Relaxed structures from a DFT study of O substituting for N at the (10-11) twin boundary in WC-type TaN

They can include metastable forms and reference structures, such as a clean host or a free molecule. Learned potentials proposed many of the starting structures, and made any amorphous part.

A periodic cell (127 N, 1 O and 128 Ta atoms), relaxed in r2SCAN with the first 32 atoms held:
256
Lattice="5.873 7.6913 0 -5.873 7.6913 0 0 0 31.0727" pbc="T T T"
Ta -2.202 4.762 1.117
Ta 0.734 4.762 1.117
Ta -3.671 8.607 1.117
Ta -0.734 8.608 1.117
Ta 2.202 8.608 1.117
Ta 5.139 8.608 1.117
Ta -2.202 12.453 1.117
Ta 0.734 12.453 1.117
N -0.734 3.055 1.439
N 2.202 3.055 1.439
N -5.139 6.901 1.439
N -2.202 6.9 1.439
N 0.734 6.9 1.439
N 3.671 6.901 1.439
N -0.734 10.746 1.439
N 2.202 10.746 1.439
Ta -0.734 2.701 30.056
Ta -2.202 6.546 30.056
Ta 0.734 6.546 30.056
Ta 3.671 6.547 30.056
Ta -3.671 10.392 30.056
Ta -0.734 10.392 30.056
Ta 2.202 10.392 30.056
Ta 0.734 14.238 30.056
N -2.202 4.237 30.194
N 0.734 4.237 30.194
N -3.671 8.083 30.194
N -0.734 8.083 30.194
N 2.202 8.083 30.194
N 5.139 8.083 30.194
N -2.202 11.928 30.194
N 0.734 11.928 30.194
Ta 0.734 2.593 3.018
Ta -3.671 6.439 3.018
Ta -0.734 6.439 3.018
Ta 2.202 6.439 3.018
Ta -2.203 10.284 3.018
Ta 0.734 10.284 3.018
Ta 3.671 10.284 3.018
Ta -0.734 14.13 3.018
N -2.202 4.796 3.369
N 0.734 4.796 3.369
N -3.671 8.642 3.368
N -0.734 8.642 3.369
N 2.202 8.642 3.369
N 5.139 8.642 3.369
N -2.202 12.488 3.368
N 0.734 12.487 3.369
Ta -0.734 4.281 4.941
Ta 2.202 4.281 4.941
Ta -5.139 8.127 4.941
Ta -2.202 8.127 4.941
Ta 0.734 8.127 4.942
Ta 3.671 8.127 4.941
Ta -0.734 11.972 4.942
Ta 2.202 11.972 4.942
N 0.734 2.64 5.26
N -3.671 6.486 5.26
N -0.734 6.486 5.26
N 2.203 6.486 5.26
N -2.202 10.332 5.26
N 0.734 10.331 5.26
N 3.671 10.332 5.26
N -0.734 14.177 5.26
Ta -0.734 2.121 6.847
Ta -2.202 5.967 6.848
Ta 0.734 5.968 6.848
Ta 3.671 5.967 6.848
Ta -3.671 9.812 6.847
Ta -0.734 9.812 6.849
Ta 2.203 9.812 6.849
Ta 0.734 13.657 6.848
N -0.734 4.324 7.17
N 2.203 4.324 7.17
N -5.139 8.169 7.169
N -2.203 8.169 7.17
N 0.734 8.17 7.171
N 3.671 8.169 7.17
N -0.734 12.015 7.17
N 2.202 12.015 7.17
Ta -2.203 3.805 8.756
Ta 0.734 3.808 8.755
Ta -3.671 7.649 8.756
Ta 5.139 7.649 8.756
Ta -0.735 7.651 8.758
Ta 2.203 7.652 8.758
Ta -2.202 11.497 8.756
Ta 0.734 11.495 8.757
N -0.731 2.161 9.077
N -2.205 6.009 9.078
N 0.734 6.01 9.078
N 3.673 6.009 9.078
N -3.674 9.852 9.077
N -0.736 9.854 9.08
N 2.204 9.854 9.08
N 0.734 13.698 9.077
Ta 0.734 1.642 10.642
Ta -3.672 5.484 10.665
Ta -0.735 5.489 10.663
Ta 2.203 5.489 10.664
Ta -2.205 9.332 10.667
Ta 0.734 9.331 10.667
Ta 3.673 9.332 10.667
Ta -0.733 13.176 10.665
N 0.734 3.845 10.988
N -2.204 3.85 10.988
N -3.68 7.698 10.994
N -0.737 7.694 10.989
N 2.205 7.694 10.989
N 5.149 7.698 10.994
N -2.201 11.541 10.988
N 0.734 11.537 10.988
Ta -0.751 3.353 12.571
Ta 2.22 3.353 12.571
Ta -5.139 7.149 12.577
Ta -2.206 7.178 12.581
Ta 0.734 7.178 12.579
Ta 3.674 7.178 12.581
Ta -0.733 11.021 12.58
Ta 2.201 11.021 12.58
O 0.734 1.683 12.908
N -3.676 5.527 12.912
N -0.74 5.527 12.911
N 2.208 5.527 12.911
N -2.216 9.375 12.916
N 0.734 9.373 12.913
N 3.684 9.375 12.916
N -0.729 13.218 12.912
Ta -0.756 1.132 14.549
Ta -2.201 4.981 14.525
Ta 0.734 4.979 14.517
Ta 3.669 4.981 14.525
Ta -3.649 8.824 14.549
Ta -0.733 8.831 14.524
Ta 2.2 8.831 14.524
Ta 0.734 12.675 14.527
N -0.73 3.429 14.648
N 2.198 3.429 14.648
N -5.139 7.307 14.654
N -2.199 7.292 14.662
N 0.734 7.289 14.658
N 3.667 7.292 14.662
N -0.734 11.137 14.659
N 2.202 11.137 14.659
Ta -0.734 2.929 16.659
Ta 2.203 2.929 16.659
Ta -5.139 6.77 16.656
Ta -2.201 6.769 16.66
Ta 0.734 6.77 16.656
Ta 3.67 6.769 16.66
Ta -0.732 10.616 16.658
Ta 2.201 10.616 16.658
N -2.202 4.63 16.978
N 0.734 4.632 16.976
N -3.668 8.477 16.974
N -0.733 8.476 16.98
N 2.201 8.476 16.98
N 5.137 8.477 16.974
N -2.203 12.321 16.978
N 0.734 12.32 16.978
Ta 0.734 1.248 18.556
Ta -3.671 5.094 18.558
Ta -0.734 5.095 18.559
Ta 2.202 5.095 18.559
Ta -2.202 8.94 18.558
Ta 0.734 8.94 18.558
Ta 3.67 8.94 18.558
Ta -0.734 12.785 18.558
N -0.734 2.89 18.905
N 2.202 2.89 18.905
N -5.139 6.736 18.903
N -2.202 6.736 18.906
N 0.734 6.736 18.906
N 3.671 6.736 18.906
N -0.734 10.582 18.906
N 2.202 10.582 18.906
Ta -2.202 3.407 20.481
Ta 0.734 3.407 20.481
Ta -3.671 7.253 20.481
Ta -0.734 7.253 20.481
Ta 2.202 7.253 20.481
Ta 5.139 7.253 20.481
Ta -2.202 11.098 20.481
Ta 0.734 11.098 20.481
N 0.734 1.202 20.796
N -3.671 5.048 20.797
N -0.734 5.048 20.797
N 2.203 5.048 20.797
N -2.202 8.893 20.797
N 0.734 8.893 20.797
N 3.671 8.893 20.797
N -0.734 12.739 20.797
Ta -0.734 1.723 22.387
Ta -2.202 5.568 22.387
Ta 0.734 5.568 22.387
Ta 3.671 5.568 22.387
Ta -3.671 9.414 22.387
Ta -0.734 9.414 22.387
Ta 2.202 9.414 22.387
Ta 0.734 13.26 22.387
N -2.202 3.365 22.706
N 0.734 3.365 22.706
N -3.671 7.211 22.706
N -0.734 7.211 22.707
N 2.202 7.211 22.707
N 5.139 7.211 22.706
N -2.202 11.056 22.706
N 0.734 11.056 22.707
Ta -0.734 3.885 24.295
Ta 2.203 3.885 24.296
Ta -5.139 7.731 24.295
Ta -2.202 7.731 24.296
Ta 0.734 7.731 24.296
Ta 3.671 7.731 24.296
Ta -0.734 11.577 24.296
Ta 2.202 11.577 24.296
N -0.734 1.681 24.614
N -2.202 5.527 24.614
N 0.734 5.527 24.614
N 3.671 5.527 24.614
N -3.671 9.373 24.614
N -0.734 9.373 24.614
N 2.203 9.373 24.614
N 0.734 13.218 24.614
Ta 0.734 2.204 26.203
Ta -3.671 6.049 26.203
Ta -0.734 6.05 26.203
Ta 2.202 6.05 26.203
Ta -2.202 9.895 26.203
Ta 0.734 9.895 26.203
Ta 3.671 9.895 26.203
Ta -0.734 13.741 26.203
N -0.734 3.841 26.523
N 2.202 3.841 26.523
N -5.139 7.687 26.522
N -2.202 7.687 26.523
N 0.734 7.687 26.523
N 3.671 7.687 26.523
N -0.734 11.533 26.523
N 2.202 11.533 26.523
Ta -2.202 4.357 28.115
Ta 0.734 4.357 28.115
Ta -3.671 8.202 28.115
Ta -0.734 8.202 28.115
Ta 2.202 8.202 28.115
Ta 5.139 8.203 28.115
Ta -2.202 12.048 28.115
Ta 0.734 12.048 28.115
N 0.734 2.16 28.449
N -3.671 6.006 28.449
N -0.734 6.006 28.449
N 2.203 6.006 28.449
N -2.202 9.851 28.449
N 0.734 9.851 28.449
N 3.671 9.851 28.449
N -0.734 13.697 28.449

A slab (127 N, 1 O and 128 Ta atoms, net moment 8.2 μB), relaxed in r2SCAN with the first 32 atoms held:
256
Lattice="5.873 7.6913 0 -5.873 7.6913 0 0 0 42.07" pbc="T T F"
Ta -0.737 2.709 19.839
Ta -2.205 6.555 19.839
Ta 0.731 6.555 19.839
Ta 3.668 6.555 19.839
Ta -3.673 10.4 19.839
Ta -0.737 10.4 19.839
Ta 2.2 10.4 19.839
Ta 0.731 14.246 19.839
N -2.205 4.245 19.977
N 0.731 4.245 19.977
N -3.673 8.09 19.977
N -0.737 8.091 19.977
N 2.2 8.091 19.977
N 5.136 8.091 19.977
N -2.205 11.936 19.977
N 0.731 11.936 19.977
Ta -2.205 4.773 21.974
Ta 0.731 4.772 21.974
Ta -3.673 8.618 21.974
Ta -0.737 8.618 21.974
Ta 2.2 8.618 21.974
Ta 5.136 8.618 21.974
Ta -2.205 12.463 21.974
Ta 0.731 12.464 21.974
N -0.737 3.066 22.296
N 2.2 3.066 22.296
N -5.142 6.912 22.296
N -2.205 6.911 22.296
N 0.731 6.911 22.296
N 3.668 6.912 22.296
N -0.737 10.757 22.296
N 2.2 10.757 22.296
O 0.731 2.656 5.11
Ta -0.682 2.943 6.432
Ta 2.143 2.943 6.432
Ta -5.142 6.781 6.513
Ta -2.21 6.779 6.504
Ta 0.731 6.785 6.51
Ta 3.671 6.779 6.504
Ta -0.744 10.628 6.492
Ta 2.205 10.628 6.492
N -2.197 4.603 6.799
N -3.683 8.438 6.823
N 5.144 8.438 6.823
N -0.741 8.455 6.82
N 2.202 8.455 6.82
N -2.214 12.295 6.799
N 0.731 12.301 6.81
N 0.731 4.656 6.859
Ta -3.673 5.088 8.349
Ta -2.21 8.943 8.344
Ta 3.672 8.944 8.344
Ta -0.739 12.779 8.349
Ta 0.731 1.253 8.352
Ta -0.741 5.091 8.356
Ta 2.203 5.091 8.356
Ta 0.731 8.942 8.35
N -2.209 6.742 8.647
N 3.671 6.742 8.647
N -0.742 10.586 8.646
N 2.203 10.586 8.646
N -0.735 2.906 8.654
N 2.197 2.906 8.654
N -5.142 6.74 8.651
N 0.731 6.746 8.655
Ta -2.203 3.41 10.265
Ta 0.731 3.41 10.263
Ta -3.675 7.256 10.266
Ta -0.739 7.258 10.266
Ta 2.201 7.258 10.266
Ta 5.137 7.255 10.266
Ta -2.208 11.101 10.265
Ta 0.731 11.101 10.265
N 0.731 1.206 10.582
N -3.674 5.053 10.579
N -0.738 5.057 10.582
N 2.2 5.057 10.582
N -2.207 8.9 10.579
N 0.731 8.902 10.58
N 3.669 8.9 10.579
N -0.737 12.744 10.579
Ta -0.737 1.729 12.17
Ta -2.205 5.574 12.17
Ta 0.731 5.575 12.17
Ta 3.667 5.574 12.17
Ta -3.674 9.42 12.17
Ta -0.738 9.421 12.17
Ta 2.2 9.421 12.17
Ta 0.731 13.265 12.17
N -2.205 3.372 12.489
N 0.731 3.372 12.489
N -3.674 7.216 12.489
N -0.737 7.217 12.489
N 2.2 7.217 12.489
N 5.136 7.216 12.489
N -2.205 11.063 12.489
N 0.731 11.063 12.488
Ta -0.737 3.893 14.079
Ta 2.199 3.893 14.079
Ta -5.142 7.738 14.079
Ta -2.205 7.738 14.079
Ta 0.731 7.739 14.079
Ta 3.668 7.738 14.079
Ta -0.737 11.584 14.079
Ta 2.2 11.584 14.079
N -0.737 1.689 14.396
N -2.205 5.534 14.396
N 0.731 5.535 14.396
N 3.668 5.534 14.396
N -3.674 9.38 14.396
N -0.737 9.38 14.395
N 2.2 9.38 14.395
N 0.731 13.225 14.396
Ta 0.731 2.211 15.987
Ta -3.673 6.057 15.987
Ta -0.737 6.057 15.986
Ta 2.2 6.057 15.986
Ta -2.205 9.903 15.986
Ta 0.731 9.903 15.986
Ta 3.668 9.903 15.986
Ta -0.737 13.748 15.987
N -0.737 3.849 16.304
N 2.2 3.849 16.304
N -5.142 7.695 16.304
N -2.205 7.695 16.304
N 0.731 7.695 16.304
N 3.668 7.695 16.304
N -0.737 11.54 16.304
N 2.2 11.54 16.304
Ta -2.205 4.364 17.898
Ta 0.731 4.364 17.898
Ta -3.673 8.21 17.898
Ta -0.737 8.21 17.898
Ta 2.2 8.21 17.898
Ta 5.136 8.21 17.898
Ta -2.205 12.056 17.898
Ta 0.731 12.056 17.898
N 0.731 2.168 18.231
N -3.673 6.013 18.231
N -0.737 6.013 18.231
N 2.2 6.013 18.231
N -2.205 9.859 18.231
N 0.731 9.859 18.231
N 3.668 9.859 18.231
N -0.737 13.705 18.231
Ta 0.731 2.603 23.875
Ta -3.673 6.449 23.875
Ta -0.737 6.449 23.875
Ta 2.2 6.449 23.875
Ta -2.205 10.295 23.875
Ta 0.731 10.295 23.875
Ta 3.668 10.295 23.875
Ta -0.737 14.141 23.875
N -2.205 4.807 24.224
N 0.731 4.807 24.224
N 3.668 4.807 24.223
N -3.673 8.653 24.224
N -0.737 8.652 24.224
N 2.2 8.652 24.223
N 5.136 8.652 24.224
N 0.731 12.498 24.223
Ta -0.737 4.291 25.799
Ta 2.2 4.292 25.799
Ta -5.141 8.137 25.799
Ta -2.205 8.137 25.799
Ta 0.732 8.137 25.799
Ta 3.668 8.137 25.799
Ta -0.737 11.983 25.798
Ta 2.2 11.983 25.799
N 0.731 2.651 26.115
N -3.673 6.496 26.114
N -0.737 6.496 26.115
N 2.2 6.496 26.114
N -2.205 10.342 26.115
N 0.732 10.342 26.115
N 3.668 10.342 26.115
N -0.737 14.188 26.114
Ta -0.737 2.131 27.706
Ta -2.205 5.977 27.706
Ta 0.731 5.977 27.706
Ta 3.668 5.976 27.705
Ta -3.673 9.823 27.706
Ta -0.737 9.823 27.705
Ta 2.2 9.823 27.705
Ta 0.732 13.668 27.705
N -0.737 4.333 28.025
N 2.199 4.334 28.024
N -5.141 8.18 28.024
N -2.205 8.18 28.024
N 0.732 8.18 28.024
N 3.668 8.18 28.024
N -0.737 12.025 28.024
N 2.201 12.025 28.024
Ta -2.204 3.813 29.616
Ta 0.731 3.813 29.616
Ta -3.673 7.662 29.613
Ta -0.737 7.663 29.614
Ta 2.2 7.661 29.613
Ta 5.137 7.66 29.613
Ta -2.206 11.505 29.614
Ta 0.733 11.506 29.614
N -0.736 2.172 29.934
N -2.204 6.018 29.931
N 0.731 6.018 29.931
N 3.668 6.018 29.928
N -3.674 9.864 29.933
N -0.736 9.865 29.933
N 2.201 9.864 29.933
N 0.733 13.709 29.928
Ta 0.732 1.65 31.527
Ta -3.67 5.494 31.516
Ta -0.736 5.496 31.522
Ta 2.197 5.494 31.516
Ta -2.206 9.348 31.525
Ta 0.733 9.348 31.524
Ta 3.668 9.341 31.527
Ta -0.736 13.181 31.515
N -2.205 3.854 31.847
N 0.732 3.854 31.847
N -3.673 7.708 31.832
N -0.736 7.716 31.831
N 2.201 7.708 31.831
N 5.137 7.704 31.829
N -2.209 11.549 31.842
N 0.737 11.549 31.842
Ta -0.736 3.348 33.45
Ta -5.132 7.177 33.42
Ta -2.204 7.197 33.427
Ta 0.731 7.197 33.427
Ta 3.66 7.177 33.42
Ta -0.736 11.036 33.45
Ta 2.186 3.344 33.458
Ta 2.214 11.035 33.457
N -3.664 5.545 33.737
N 2.192 5.545 33.737
N -0.736 5.562 33.725
N -0.736 13.223 33.731
N 0.725 1.694 33.769
N -2.212 9.392 33.77
N 0.739 9.392 33.77
N 3.676 9.385 33.769
Ta -0.735 0.969 35.313
Ta -2.189 5.009 35.324
Ta 0.717 5.01 35.324
Ta 3.656 4.969 35.312
Ta -3.686 8.783 35.337
Ta -0.736 8.771 35.319
Ta 2.214 8.784 35.337
Ta 0.745 12.659 35.312
N -2.221 7.324 35.549
N 0.75 7.325 35.549
N 2.142 3.566 35.604
N -5.123 7.258 35.553
N 3.652 7.26 35.554
N -0.736 11.234 35.577
N 2.26 11.256 35.604

A slab (128 N and 128 Ta atoms, net moment 8.1 μB), relaxed in r2SCAN with the first 32 atoms held:
256
Lattice="5.873 7.6913 0 -5.873 7.6913 0 0 0 42.07" pbc="T T F"
Ta -0.737 2.709 19.839
Ta -2.205 6.555 19.839
Ta 0.731 6.555 19.839
Ta 3.668 6.555 19.839
Ta -3.673 10.4 19.839
Ta -0.737 10.4 19.839
Ta 2.2 10.4 19.839
Ta 0.731 14.246 19.839
N -2.205 4.245 19.977
N 0.731 4.245 19.977
N -3.673 8.09 19.977
N -0.737 8.091 19.977
N 2.2 8.091 19.977
N 5.136 8.091 19.977
N -2.205 11.936 19.977
N 0.731 11.936 19.977
Ta -2.205 4.773 21.974
Ta 0.731 4.772 21.974
Ta -3.673 8.618 21.974
Ta -0.737 8.618 21.974
Ta 2.2 8.618 21.974
Ta 5.136 8.618 21.974
Ta -2.205 12.463 21.974
Ta 0.731 12.464 21.974
N -0.737 3.066 22.296
N 2.2 3.066 22.296
N -5.142 6.912 22.296
N -2.205 6.911 22.296
N 0.731 6.911 22.296
N 3.668 6.912 22.296
N -0.737 10.757 22.296
N 2.2 10.757 22.296
N 0.732 2.687 5.061
Ta -0.652 2.93 6.363
Ta 2.115 2.93 6.363
Ta -5.142 6.794 6.514
Ta -2.211 6.779 6.502
Ta 0.732 6.783 6.51
Ta 3.674 6.779 6.502
Ta -0.734 10.631 6.491
Ta 2.197 10.631 6.491
N -2.207 4.625 6.789
N -3.684 8.436 6.832
N 5.148 8.436 6.832
N -0.739 8.46 6.82
N 2.202 8.461 6.82
N -2.203 12.317 6.789
N 0.732 12.311 6.812
N 0.732 4.665 6.879
Ta 0.732 1.266 8.349
Ta -3.672 5.093 8.346
Ta -2.211 8.949 8.34
Ta 0.732 8.943 8.348
Ta 3.674 8.949 8.34
Ta -0.737 12.785 8.346
Ta -0.741 5.088 8.35
Ta 2.205 5.088 8.35
N -2.209 6.748 8.648
N 3.673 6.748 8.648
N -0.74 10.592 8.643
N 2.203 10.592 8.643
N -0.733 2.909 8.676
N 2.196 2.909 8.676
N -5.141 6.746 8.655
N 0.732 6.748 8.656
Ta -2.199 3.412 10.263
Ta 0.732 3.414 10.262
Ta -3.676 7.259 10.264
Ta -0.74 7.26 10.263
Ta 2.203 7.26 10.263
Ta 5.139 7.259 10.264
Ta -2.21 11.103 10.263
Ta 0.732 11.105 10.263
N 0.732 1.207 10.587
N -3.674 5.057 10.58
N -0.738 5.062 10.583
N 2.201 5.062 10.583
N -2.206 8.902 10.579
N 0.732 8.904 10.58
N 3.67 8.902 10.579
N -0.735 12.748 10.58
Ta -0.736 1.731 12.17
Ta -2.205 5.576 12.168
Ta 0.732 5.577 12.168
Ta 3.668 5.576 12.168
Ta -3.674 9.422 12.17
Ta -0.738 9.423 12.168
Ta 2.201 9.423 12.168
Ta 0.732 13.267 12.169
N -2.205 3.374 12.49
N 0.732 3.375 12.492
N -3.673 7.218 12.491
N -0.737 7.219 12.489
N 2.2 7.219 12.489
N 5.137 7.218 12.491
N -2.205 11.065 12.49
N 0.732 11.065 12.489
Ta -0.737 3.894 14.078
Ta 2.2 3.894 14.078
Ta -5.142 7.739 14.079
Ta -2.205 7.74 14.078
Ta 0.732 7.74 14.078
Ta 3.668 7.74 14.078
Ta -0.737 11.585 14.078
Ta 2.2 11.585 14.078
N -0.737 1.69 14.397
N -2.205 5.535 14.397
N 0.732 5.536 14.397
N 3.668 5.535 14.397
N -3.673 9.381 14.397
N -0.737 9.381 14.396
N 2.2 9.381 14.396
N 0.732 13.226 14.397
Ta 0.732 2.212 15.986
Ta -3.673 6.058 15.986
Ta -0.737 6.058 15.986
Ta 2.2 6.058 15.986
Ta -2.205 9.903 15.986
Ta 0.731 9.903 15.986
Ta 3.668 9.903 15.986
Ta -0.737 13.749 15.986
N -0.737 3.85 16.305
N 2.2 3.85 16.305
N -5.142 7.695 16.306
N -2.205 7.695 16.305
N 0.731 7.696 16.305
N 3.668 7.695 16.305
N -0.737 11.541 16.305
N 2.2 11.541 16.305
Ta -2.205 4.365 17.898
Ta 0.731 4.365 17.898
Ta -3.673 8.211 17.898
Ta -0.737 8.211 17.898
Ta 2.2 8.211 17.898
Ta 5.136 8.211 17.898
Ta -2.205 12.056 17.898
Ta 0.731 12.056 17.898
N 0.732 2.168 18.232
N -3.673 6.013 18.232
N -0.737 6.014 18.232
N 2.2 6.014 18.232
N -2.205 9.859 18.232
N 0.732 9.859 18.232
N 3.668 9.859 18.232
N -0.737 13.705 18.232
Ta 0.731 2.603 23.875
Ta -3.673 6.449 23.875
Ta -0.737 6.449 23.875
Ta 2.2 6.449 23.875
Ta -2.205 10.295 23.875
Ta 0.731 10.295 23.875
Ta 3.668 10.295 23.875
Ta -0.737 14.14 23.875
N -2.205 4.806 24.224
N 0.731 4.806 24.224
N 3.668 4.806 24.224
N -3.673 8.652 24.224
N -0.737 8.652 24.224
N 2.2 8.652 24.224
N 5.136 8.652 24.224
N 0.732 12.498 24.223
Ta -0.737 4.291 25.799
Ta 2.2 4.291 25.799
Ta -5.142 8.137 25.799
Ta -2.205 8.137 25.799
Ta 0.732 8.137 25.799
Ta 3.668 8.137 25.799
Ta -0.737 11.982 25.798
Ta 2.2 11.982 25.799
N 0.731 2.65 26.115
N -3.673 6.496 26.114
N -0.737 6.496 26.115
N 2.2 6.496 26.114
N -2.205 10.341 26.115
N 0.732 10.341 26.115
N 3.668 10.341 26.115
N -0.737 14.187 26.114
Ta -0.737 2.131 27.706
Ta -2.205 5.976 27.705
Ta 0.731 5.976 27.705
Ta 3.668 5.976 27.705
Ta -3.673 9.822 27.705
Ta -0.737 9.822 27.705
Ta 2.2 9.822 27.705
Ta 0.732 13.667 27.705
N -0.737 4.333 28.025
N 2.199 4.333 28.024
N -5.141 8.179 28.024
N -2.205 8.18 28.024
N 0.732 8.18 28.024
N 3.668 8.179 28.024
N -0.737 12.024 28.024
N 2.201 12.024 28.024
Ta -2.204 3.812 29.616
Ta 0.731 3.812 29.616
Ta -3.673 7.661 29.613
Ta -0.737 7.662 29.614
Ta 2.2 7.66 29.613
Ta 5.137 7.659 29.613
Ta -2.206 11.505 29.614
Ta 0.733 11.505 29.614
N -0.736 2.171 29.934
N -2.204 6.017 29.931
N 0.731 6.017 29.931
N 3.668 6.017 29.928
N -3.674 9.862 29.933
N -0.737 9.864 29.933
N 2.201 9.863 29.933
N 0.733 13.708 29.928
Ta 0.732 1.649 31.527
Ta -3.67 5.493 31.516
Ta -0.736 5.495 31.522
Ta 2.197 5.493 31.516
Ta -2.206 9.346 31.524
Ta 0.733 9.346 31.524
Ta 3.668 9.34 31.527
Ta -0.736 13.18 31.515
N -2.205 3.852 31.847
N 0.733 3.853 31.847
N -3.673 7.707 31.831
N -0.736 7.715 31.831
N 2.201 7.707 31.831
N 5.137 7.702 31.828
N -2.209 11.548 31.841
N 0.737 11.548 31.841
Ta -0.736 3.346 33.45
Ta -5.133 7.175 33.42
Ta -2.204 7.196 33.427
Ta 0.731 7.196 33.427
Ta 3.66 7.176 33.42
Ta -0.736 11.035 33.45
Ta 2.186 3.343 33.457
Ta 2.214 11.034 33.457
N -3.664 5.544 33.737
N 2.192 5.544 33.737
N -0.736 5.56 33.725
N -0.736 13.222 33.731
N 0.725 1.692 33.769
N -2.212 9.39 33.77
N 0.739 9.39 33.77
N 3.676 9.384 33.769
Ta -0.735 0.968 35.312
Ta -2.189 5.008 35.324
Ta 0.717 5.008 35.324
Ta 3.656 4.968 35.312
Ta -3.686 8.782 35.337
Ta -0.736 8.769 35.319
Ta 2.214 8.783 35.337
Ta 0.745 12.658 35.312
N -2.221 7.323 35.549
N 0.75 7.323 35.549
N 2.142 3.565 35.604
N -5.123 7.257 35.553
N 3.652 7.259 35.554
N -0.736 11.232 35.577
N 2.26 11.254 35.603
